Calculated properties

We ran PBEsol on IrPt₂Zr(221) surface (No. 123) and found that its electron work function is 4.73 eV.

When A15 Nb₃Pt(321) surface (No. 223) is calculated with r²SCAN, the electron work function is 3.93 eV.

When NiPrSn₃(131) surface (No. 65) (no spin) is calculated with r²SCAN, the electron work function is 3.90 eV.

When the (021) surface of Ba3Ca2Ge3 (Cmcm) is calculated with r²SCAN, the electron work function is 2.29 eV.

We ran r²SCAN on the (11-2) surface of Hf5TaC4 (C2/m) and found that its electron work function is 3.58 eV.

We ran r²SCAN on the (101) surface of Sc3Ni (Pnma) (no spin) and found that its electron work function is 3.08 eV.

When Al₄MnNi₃(110) surface (No. 123) is calculated with r²SCAN, the electron work function is 4.72 eV.

When GeOs₅Ti₄(312̄) surface (No. 12) is calculated with r²SCAN, the electron work function is 4.72 eV.

When the (001) surface of Ta5PtZn2 (P-4m2) is calculated with r²SCAN, the electron work function is 4.63 eV.

We ran r²SCAN on Ge₃Mo₄Ni(110) surface (No. 140) (no spin) and found that its electron work function is 4.70 eV.

We ran r²SCAN on the (10-11) surface of La2Pd6B (R-3m) and found that its electron work function is 3.88 eV.

We ran r²SCAN on GeScTa(210) surface (No. 62) and found that its electron work function is 4.22 eV.